Computed values

crystal	system	method	remark	result
gaseous Se(NH2)(OtBu)	name: amido(tert-butoxo)selenium	binary-encounter-Bethe (BEB) theory on G0W0 levels//ωB97X-D3(BJ)	this method missed its lab check	σ_max (total electron-impact ionization) 20.4 Å²
gaseous BHI	name: hydridoiodoboron	binary-encounter-Bethe (BEB) theory on Hartree-Fock orbitals with an ωB97M-V threshold	this method missed its lab check	σ_max (total electron-impact ionization) 7.75 Å²
gaseous PH2(CF3)	name: (trifluoromethyl)phosphine	binary-encounter-Bethe (BEB) theory on Hartree-Fock orbitals with an ωB97M-V threshold	this method missed its lab check	σ_max (total electron-impact ionization) 7.75 Å²
gaseous BCl2(NCO)	name: dichloro(isocyanato)borane	binary-encounter-Bethe (BEB) theory on Hartree-Fock orbitals with an ωB97M-V threshold	this method missed its lab check	σ_max (total electron-impact ionization) 11.1 Å²
gaseous BiBr	name: bismuth monobromide	binary-encounter-Bethe (BEB) theory on G0W0 levels//ωB97X-D3(BJ)	this method missed its lab check	σ_max (total electron-impact ionization) 9.98 Å²
gaseous AsCl2(NEt2)	name: dichloro(diethylamino)arsine	binary-encounter-Bethe (BEB) theory on G0W0 levels//ωB97X-D3(BJ)	this method missed its lab check	σ_max (total electron-impact ionization) 24.7 Å²
gaseous W(NtBu)2(NMe2)	name: bis(tert-butylimido)(dimethylamido)tungsten	binary-encounter-Bethe (BEB) theory on G0W0 levels//ωB97X-D3(BJ)	not checked against measurements	σ_max (total electron-impact ionization) 43.3 Å²; electron energy at the peak of the ionisation cross section 72 eV
gaseous CF3CH=CHF	name: (E)-1,3,3,3-tetrafluoropropene	binary-encounter-Bethe (BEB) theory on G0W0 levels//ωB97X-D3(BJ)	this method missed its lab check	σ_max (total electron-impact ionization) 10.1 Å²
gaseous AlHMeCl	name: chlorohydrido(methyl)aluminium	binary-encounter-Bethe (BEB) theory on G0W0 levels//ωB97X-D3(BJ)	this method missed its lab check	σ_max (total electron-impact ionization) 10.1 Å²
gaseous Ge(NMe2)3	name: tris(dimethylamido)germanium	binary-encounter-Bethe (BEB) theory on G0W0 levels//ωB97X-D3(BJ)	this method missed its lab check	σ_max (total electron-impact ionization) 30.5 Å²